Simulation summary

## Si (001) (2×1 phase, H-capped elsewhere), band of the Ge-H stretch of GeH2 bonded to two Si (the higher in wavenumber of 2 such; one mode per cell) at the reacting site before the step Cl* + H* → HCl(g) (with both atoms from the first of two neighbouring top atoms that aren't dimerised (SiH-Cl and GeH-H); each site atom also has an outer H), 2.4 nm² cell
r2SCAN+rVV10 results
avg. bond length (stretching bonds): 1.527 Å
Cartesian interatomic force constant along the bond: 15.9 eV/Å²

## H-covered In0.5Ga0.5P(001)-2×2, band of the antisymmetric P-H stretch of PH2 bonded to P (one mode per cell) at the reacting site after the step PH3(g) + H* → PH2* + H2(g) (at a surface P atom; with one H on each dimer), 1.3 nm² cell
rev-vdW-DF2 results
remark: the product may have lower forms
avg. bond length (stretching bonds): 1.434 Å

## β-Si3N4(0001) with 6.0 NH2 and 6.0 NH per nm², band of the N-H stretch of hydrogen-bonded NH bonded to two Si (2 modes per cell) at the reacting site after the step N-H* + SiMe2(NMe2)2 → N-SiMe(NMe2)2* + CH4, 1.5 nm² cell
PBEsol results
remark: the product may have lower forms
avg. bond length (stretching bonds): 1.043 Å

## hydroxylated α-cristobalite SiO2(101) (single silanols, 4.9 OH/nm²), band of the Si-O stretch of OH bonded to Hf and Si (mixed with the motion of the slab's own bonds; one mode per cell) at the reacting site after the step O-HfCl3* + H2S → O-HfCl2(SH)* + HCl (earlier: HfCl4 binds at O-H and loses Cl as HCl), 1.6 nm² cell
rev-vdW-DF2 results
remark: the product may have lower forms
avg. bond length (stretching bonds): 1.690 Å

## hydroxylated wurtzite ZnO(0001) surface at a bridging OH coverage of 5.6 nm⁻², band of the Mo-O stretch of O bonded to Mo (one mode per cell) at the reacting site after the step O-H* + MoO2Cl2 → O-MoO2Cl* + HCl, 1.1 nm² cell
PBEsol results
remark: the slab has an unscreened polarization field; the product may have lower forms
avg. bond length (stretching bonds): 1.694 Å

## (-111) facet of monoclinic HfO2 hydroxylated to 2.3 terminal and 2.3 bridging OH sites per nm², band of the symmetric C-H stretch of CH3 bonded to Si (3 modes per cell) at the reacting site after the step O-H* + SiMe3(NMe2) → O-SiMe3* + HNMe2, 1.3 nm² cell
rev-vdW-DF2 results
remark: the product may have lower forms
avg. bond length (stretching bonds): 1.104 Å

## AlN(10-10) fully covered with Al–NH2 and N–H groups (one adsorbate per top-layer Al or N), band of the N-H stretch of weakly hydrogen-bonded NH bonded to three Al (one mode per cell) at the reacting site before the step N-H* + Hf(NEtMe)4 → N-Hf(NEtMe)3* + HNEtMe, 0.9 nm² cell
PBEsol results
avg. bond length (stretching bonds): 1.044 Å

## Ge (001) (2×1 phase, H-capped elsewhere), band of the symmetric Si-H stretch of SiH3 bonded to Ge (2 modes per cell) at the reacting site after the step Si2H6(g) → SiH3* + SiH3* (at the two atoms of one dimer (bare Ge and bare Ge)), 2.6 nm² cell
r2SCAN+rVV10 results
remark: the product may have lower forms
avg. bond length (stretching bonds): 1.485 Å
Cartesian interatomic force constant along the bond: 16.7 eV/Å²

## hydroxylated (0001) surface of α-Al2O3 at a bridging OH coverage of 15.3 nm⁻², band of the O-H stretch of hydrogen-bonded OH bonded to two Al (one mode per cell) at the reacting site before the step O-MoF5* + H2O → O-MoF4(OH)* + HF (earlier: MoF6 binds at O-H and loses F as HF), 1.4 nm² cell
r2SCAN+rVV10 results
avg. bond length (stretching bonds): 0.958 Å
Cartesian interatomic force constant along the bond: 50.4 eV/Å²
H-bond contact distance between H and F: 1.98 Å

## cubic (zinc-blende) ZnS(110) with H2S adsorbed two-thirds molecularly and one-third dissociatively as SH and H, at one molecule per surface Zn site, band of the S-H stretch of SH2 bonded to Zn (the 4th highest in wavenumber of 6 such; one mode per cell), 1.2 nm² cell
rev-vdW-DF2 results
avg. bond length (stretching bonds): 1.385 Å